Computed values

According to r2SCAN+rVV10, [AlMe2(OiPr)]2 adsorbed on α-cristobalite SiO2(101) with 4.9 single silanols per nm² (0.61 intact molecules per nm²) has a total Bader charge summed over the adsorbate atoms, net of nuclear charge of 0.07 e and a change in vacuum level on adsorption of -0.31 eV.

At the r2SCAN+rVV10 level, MeOH adsorbed on TiN(111), with a full layer of NH in the places of the next N (coverage 1.08 per nm², intact) (remark: an idealized termination) shows a total Bader charge summed over the adsorbate atoms, net of nuclear charge of -0.03 e and a ΔΦ_ads of 0.41 eV.

At the r2SCAN+rVV10 level, HF adsorbed on Si(111), with one Cl on each top Si atom (coverage 0.87 per nm², intact) shows a total Bader charge summed over the adsorbate atoms, net of nuclear charge of -0.02 e and a change in vacuum level on adsorption of 0.54 eV.

At the r2SCAN+rVV10 level, BCl3 adsorbed on bare W(110) (coverage 0.88 per nm², intact) (remark: at best metastable, as a reacted form is lower in r2SCAN+rVV10) shows a total Bader charge summed over the adsorbate atoms, net of nuclear charge of -0.93 e and a ΔΦ_ads of -0.38 eV.

According to r2SCAN+rVV10, CF₂ on F-terminated monoclinic ZrO₂(1̄11), 18.0 F per nm² (0.75 intact molecules per nm²) (remark: the surface is metastable, as it has a lower form) has a total Bader charge summed over the adsorbate atoms, net of nuclear charge of 0.09 e and a change in vacuum level on adsorption of -0.35 eV.

At the rev-vdW-DF2 level, the MoO₂Cl₂ adsorbate on a tetragonal MoSi₂(112) slab with Si termination and a pre-existing Mo adlayer of 19.4 atoms nm⁻² (1.24 nm² surface supercell) (remark: the surface itself rearranges; an adsorbed state may be short-lived; it may split as it lands) shows a q_Bader(ads) of -2.25 e, a work-function difference between the surface with and without the adsorbate of 0.55 eV and a highest harmonic wavenumber of the adsorbate of 549 cm-1.

According to rev-vdW-DF2, PH2 adsorbed on Si-terminated Mo3Si(110) has a q_Bader(ads) of -0.37 e, a Δφ on adsorption at 1.35 nm² per adsorbate of -0.07 eV and a highest harmonic wavenumber of the adsorbate of 2221 cm-1.

According to rev-vdW-DF2, CF₃C(O)O on Ir(111) has a q_Bader(ads) of -0.53 e, a Δφ on adsorption at 1.03 nm² per adsorbate of 0.15 eV and a highest harmonic wavenumber of the adsorbate of 1539 cm-1.

At the rev-vdW-DF2 level, SiHOCH(CH₂N(CH₃)₂)(CH₃) on NiSi₂(111) with Si termination shows a q_Bader(ads) of 0.15 e, a Δφ on adsorption at 1.15 nm² per adsorbate of -1.10 eV and a highest harmonic wavenumber of the adsorbate of 3045 cm-1.

At the r2SCAN+rVV10 level, atomic H adsorbed on hydroxylated α-Al2O3(1-102), with 4.1 terminal OH and 4.1 bridging OH per nm² (adsorbate surface density 0.82 × 10¹⁸ m⁻²) shows a total Bader charge summed over the adsorbate atoms, net of nuclear charge of 0.61 e, a change in vacuum level on adsorption of 0.37 eV and an absolute value of the Hirshfeld magnetic moment on the adsorbate of 0.03 μB.

At the r2SCAN+rVV10 level, V(NMe2)4 adsorbed on bare Cu(111) (coverage 1.14 per nm², intact) shows a total Bader charge summed over the adsorbate atoms, net of nuclear charge of -0.04 e, a ΔΦ_ads of -2.20 eV and an absolute value of the Hirshfeld magnetic moment on the adsorbate of 1.02 μB.

At the rev-vdW-DF2 level, Rh(acac)2 adsorbed on Al/Rh-terminated RhAl(110) (acac: acetylacetonate) shows a q_Bader(ads) of -2.26 e, a Δφ on adsorption at 1.77 nm² per adsorbate of -0.94 eV and a highest harmonic wavenumber of the adsorbate of 3058 cm-1.

According to rev-vdW-DF2, CHCO adsorbed on Rh(211) has a q_Bader(ads) of -0.61 e, a Δφ on adsorption at 1.07 nm² per adsorbate of -0.03 eV and a highest harmonic wavenumber of the adsorbate of 2956 cm-1.

At the rev-vdW-DF2 level, CH3C adsorbed on Co(0001) shows a q_Bader(ads) of -0.40 e, a Δφ on adsorption at 0.85 nm² per adsorbate of -0.46 eV and a highest harmonic wavenumber of the adsorbate of 2978 cm-1.

At the rev-vdW-DF2 level, adsorbed SiFN(CH₃)₂ on Si-terminated NbSi₂(101̄2) shows a q_Bader(ads) of -0.60 e, a Δφ on adsorption at 1.53 nm² per adsorbate of -0.44 eV and a highest harmonic wavenumber of the adsorbate of 3031 cm-1.

According to rev-vdW-DF2, CHCC adsorbed on the Si-terminated CoSi₂(111) surface precovered with 16.1 Si atoms/nm² (1.12 nm² surface supercell) has a q_Bader(ads) of -1.78 e, a work-function difference between the surface with and without the adsorbate of -0.37 eV and a highest harmonic wavenumber of the adsorbate of 3105 cm-1.

According to rev-vdW-DF2, Ir(C2H4) adsorbed on Al/Ir-terminated IrAl(110) has a q_Bader(ads) of -0.45 e, a Δφ on adsorption at 1.02 nm² per adsorbate of -0.57 eV and a highest harmonic wavenumber of the adsorbate of 3088 cm-1.

At the rev-vdW-DF2 level, SiH₂SiH₂ bound to the Si-terminated (210) face of TiSi (unit cell with b < c < a) shows a q_Bader(ads) of -0.61 e, a Δφ on adsorption at 0.97 nm² per adsorbate of -0.24 eV and a highest harmonic wavenumber of the adsorbate of 2118 cm-1.

According to r2SCAN+rVV10, aniline adsorbed on aminated monoclinic HfO2(001), with 3.8 bridging NH2 and 3.8 bridging OH per nm² (0.95 intact molecules per nm²) (remark: the surface is metastable, as it has a lower form) has a total Bader charge summed over the adsorbate atoms, net of nuclear charge of 0.04 e and a change in vacuum level on adsorption of -0.33 eV.

According to r2SCAN+rVV10, 1,3-dimethylimidazol-2-ylidene adsorbed on bare Ru(0001) (coverage 0.99 per nm², intact) has a total Bader charge summed over the adsorbate atoms, net of nuclear charge of -0.50 e and a ΔΦ_ads of -1.55 eV.

At the r2SCAN+rVV10 level, TiCl₄ on the hydroxylated (111) surface of cubic bixbyite Y₂O₃, 3.1 bridging OH nm⁻² (0.52 intact molecules per nm²) (remark: at best metastable, as a reacted form is lower in r2SCAN+rVV10) shows a total Bader charge summed over the adsorbate atoms, net of nuclear charge of -0.52 e and a change in vacuum level on adsorption of 1.04 eV.

At the rev-vdW-DF2 level, O(ads) on Al₃Sc(111), Al/Sc-terminated shows a q_Bader(ads) of -1.65 e, a Δφ on adsorption at 1.16 nm² per adsorbate of 0.00 eV and a highest harmonic wavenumber of the adsorbate of 466 cm-1.

According to r2SCAN+rVV10, trisilylamine adsorbed on a free monolayer of MoS2, with one top S in 16 missing (0.72 intact molecules per nm²) has a total Bader charge summed over the adsorbate atoms, net of nuclear charge of 0.00 e and a change in vacuum level on adsorption of -0.02 eV.

According to rev-vdW-DF2, the cyclo[CH₂CH₂CH₂CHCH₂CH₂CHCH] ring adsorbed on Si-terminated PtSi(011) (b < a < c setting) has a q_Bader(ads) of -1.22 e, a Δφ on adsorption at 1.58 nm² per adsorbate of -0.50 eV and a highest harmonic wavenumber of the adsorbate of 2990 cm-1.

At the rev-vdW-DF2 level, adsorbed MoO₂Cl₂ on Mo(110) with preadsorbed H at 10.7 atoms/nm² (1.12 nm² surface supercell) (remark: the layer rearranges into a higher form than its reference, and a lower one may exist; it may split as it lands) shows a q_Bader(ads) of -2.08 e, a work-function difference between the surface with and without the adsorbate of 0.16 eV and a highest harmonic wavenumber of the adsorbate of 549 cm-1.

At the rev-vdW-DF2 level, adsorbed RuH(PF₃)₄ on Al-terminated RuAl(100) (remark: some starts fell apart, so it may be short-lived) shows a q_Bader(ads) of -1.23 e, a Δφ on adsorption at 1.61 nm² per adsorbate of 0.71 eV and a highest harmonic wavenumber of the adsorbate of 1678 cm-1.

According to r2SCAN+rVV10, atomic N adsorbed on fluorinated β-Ga2O3(010), with 2.9 terminal F and 8.7 bridging F per nm² (coverage 0.73 per nm²) (remark: the surface is metastable, as it has a lower form; a bond of the surface opens) has a total Bader charge summed over the adsorbate atoms, net of nuclear charge of -0.36 e, a change in vacuum level on adsorption of 0.50 eV and an absolute value of the Hirshfeld magnetic moment on the adsorbate of 0.68 μB.

According to rev-vdW-DF2, Hf(HN(CH3)2)Cp(NH) adsorbed on Hf/N-terminated HfN(100) (remark: the program warned about an electronic state) has a q_Bader(ads) of -0.12 e, a Δφ on adsorption at 1.54 nm² per adsorbate of -0.47 eV and a highest harmonic wavenumber of the adsorbate of 3394 cm-1.

At the r2SCAN+rVV10 level, PH3 adsorbed on bare Ge(100), with buckled dimers (p(2×2)) (coverage 0.78 per nm², intact) shows a total Bader charge summed over the adsorbate atoms, net of nuclear charge of 0.18 e and a change in vacuum level on adsorption of -0.64 eV.

According to rev-vdW-DF2, CH₃C(CH₂)NCCHN on the Co/Si-terminated (100) surface of CoSi has a q_Bader(ads) of -1.98 e, a Δφ on adsorption at 1.17 nm² per adsorbate of -0.35 eV and a highest harmonic wavenumber of the adsorbate of 3116 cm-1.

At the rev-vdW-DF2 level, star-C4 adsorbed on Al-terminated γ-TiAl(110) (star-C4: three bare carbon atoms around a fourth) shows a q_Bader(ads) of -5.03 e, a Δφ on adsorption at 1.37 nm² per adsorbate of -0.05 eV and a highest harmonic wavenumber of the adsorbate of 1139 cm-1.

At the r2SCAN+rVV10 level, PH₃ adsorbed on diamond(100)-(2×1) with one H on each dimer atom (0.99 intact molecules per nm²) shows a total Bader charge summed over the adsorbate atoms, net of nuclear charge of 0.00 e and a change in vacuum level on adsorption of 0.00 eV.